DFT results

[RPBE//rev-vdW-DF2] the reaction CHNH* → CNH* + H* on Al/Ru-terminated RuAl(110) (remark: not checked against measurements): reaction energy for separately adsorbed reactants and products = -0.06 eV
[rev-vdW-DF2] Al–Cl bond scission in adsorbed Al(CH3CH(CH2)CH3)Cl on Al-terminated D023-ZrAl3(110), giving Al(CH3CH(CH2)CH3)* + Cl* (remark: this method puts whole depositions too far uphill): reaction energy for separately adsorbed reactants and products = 0.03 eV
[RPBE//r2SCAN+rVV10] clean Si(001)-2×1, strained by −3.0% in its plane, reaction Bi (adatom) + Si (top layer) → Bi (top layer) + Si (adatom) (an adatom's exchange into the top layer), 2.22 nm² cell (remark: not checked against measurements): reaction energy = 0.17 eV, reaction energy to the product, at the best site found = 0.09 eV
[rev-vdW-DF2] reaction Mo((CH3)3CN)2* → Mo((CH3)3CN)* + (CH3)3CN* on Si-terminated Mo5Si3(110) (remark: this method puts whole depositions too far uphill): reaction energy for separately adsorbed reactants and products = -0.21 eV